Mg$_6$SnO$_8$ (Fm$\bar{3}$m); PBEsol+D3(BJ); bulk modulus: 142 GPa
As2S2Se (R-3m); PET-MAD-S 1.6+D3(BJ) (machine-learned potential); bulk modulus: 39 GPa
ScGaCO (P6$_3$mc); DFT (PBEsol); bulk modulus: 177 GPa
Sn$_2$PbSiO$_8$ (C2/m); PET-OMAD-S (machine-learned potential); bulk modulus: 182 GPa
Zn$_4$Se$_2$STe (Pm); PET-OMat-S (machine-learned potential); bulk modulus: 53 GPa
In$_2$PAs (R$\bar{3}$m); GFN1-xTB (tight binding); bulk modulus: 50 GPa
Pt3S4Te2 (C2/m); rVV10; bulk modulus: 45 GPa
AgCd$_2$GaO$_4$ (Pmn2$_1$); DFT (PBEsol); bulk modulus: 99 GPa
AgCuZnSiTe$_2$Se$_2$ (P1); DFT (PBEsol); bulk modulus: 60 GPa
In2AlP2As (I-4m2); DFT (PBEsol); bulk modulus: 69 GPa
ScZn2GaAl (Imm2); PET-OMat-S (machine-learned potential); bulk modulus: 80 GPa
InGa$_4$As$_4$P (Imm2); DFT (PBEsol); bulk modulus: 69 GPa